{"compound": "Sc5Ag4Al", "space_group": "P4/mmm, #123", "method": "DFT (PBEsol)", "second-order elastic constant C33 [GPa]": 113.6, "second-order elastic constant C44 [GPa]": 56.90, "ν (Hill average)": 0.328, "polycrystalline P-wave velocity [km/s]": 4.813, "polycrystalline transverse sound velocity [km/s]": 2.437, "Debye temperature Θ_D from the average sound velocity [K]": 303.4}